With LAK on r2SCAN geometries, we obtain for an O atom (bonded to 2 In and 1 Ga at 1.82 to 2.04 Å) in a-InGaZnO (In:Ga:Zn = 3:1:2) (undefected host, quenched structure no. 3) (remark: such values missed their lab check; a learned potential made the glass) a ¹⁷O quadrupolar coupling constant C_Q of 5.06 MHz.
With r2SCAN, we obtain for an O atom (bonded to 1 Ga and 2 Zn; 3.11 Å from the defect) at an O vacancy holding one H (charge +1; as H on metal; the missing O was bonded to 1 In and 2 Zn; nearest metals Zn at 1.5 Å, Zn at 1.6 Å, In at 2.5 Å, Ga at 2.9 Å and Zn at 3.4 Å) in amorphous InGaZnO4 of low density (5.53 g/cm³) (remark: such values missed their lab check; a learned potential made the glass) a ¹⁷O quadrupolar coupling constant C_Q of 4.53 MHz and an electric field gradient asymmetry parameter of 0.58.